Simulation summary

At the r2SCAN with semicore states level, a Ga atom (bonded to 4 O at 1.81 to 1.90 Å) (the lower in coupling of 2 such) in low-density a-InGaZnO4 model with ρ = 4.75 g·cm⁻³ (no defects, quench #8) (remark: such values missed their lab check; a learned potential made the glass) shows a quadrupole coupling C_Q of ⁷¹Ga of 13.8 MHz.